Simulation summary

O4 Ti1 V1 [Cmmm, orthorhombic]; LDA (remark: doubtful: it includes the strain energy of another functional's geometry); energy per atom referenced to the Pmn21 structure -103.2 meV atom⁻¹
Ag2ZnSnS4 (AZTS) [I-4, tetragonal]; LDA; energy per atom referenced to the Pmn21 structure -13.34 meV atom⁻¹
ordered Ga0.5Al0.5N [P3m1, trigonal]; PET-OMat-S (machine-learned potential); energy per atom referenced to the Pmn21 structure 2.67 meV atom⁻¹
MgZnO2 [R-3m]; LDA (remark: doubtful: it includes the strain energy of another functional's geometry); energy per atom referenced to the Pmn21 structure -14.56 meV atom⁻¹
AgGaS2 [P-4m2]; WC (remark: doubtful: it includes the strain energy of another functional's geometry); energy per atom referenced to the Pmn21 structure -67.03 meV atom⁻¹
Cu2ZnSnS4 (copper zinc tin sulphide) [I-4, tetragonal]; r2SCAN; energy per atom referenced to the Pmn21 structure -8.48 meV atom⁻¹
Ga2NAs [R3m]; MACE-MPA-0 (machine-learned potential); energy per atom referenced to the Pmn21 structure 57.54 meV atom⁻¹
Ca1 F4 Mg1 [Cmc2_1, orthorhombic]; PBE; energy per atom referenced to the Pmn21 structure -74.82 meV atom⁻¹